First-principles data

[DFT (r2SCAN)] ZrTi2Ni4As4 (Pm) (remark: metallic, and in good metals electrons carry most of the heat): ratio of bulk modulus to shear modulus = 2.17, P-wave velocity VP = 5.79 km/s, speed of sound (transverse waves) = 3.09 km/s, Debye-averaged speed of sound = 3.46 km/s, TD = 416 K, κph,min = 1.1 W/mK